Compound & Case & Method & Remark & Most stable defect charge state at the valence-band edge of 4H-SiC [e] & q at E$_F$ = E$_{CBM}$ (4H-SiC) [e] \\
\hline
a C dangling bond (backed by three Si) with added Cl near the interface of Al2O3 on 4H-SiC(0001) & 1.0 Å into the 4H-SiC from interface 2, the C face, (000-1), of 4H-SiC against Al2O3 & HISS & one site in one model; shallow levels aren't counted; a lower structure may be missing; includes a wider rearrangement of the stack; involves a charge that breaks a bond of the interface's own; the carrier is trapped on other atoms nearby & 0.00 & -2 \\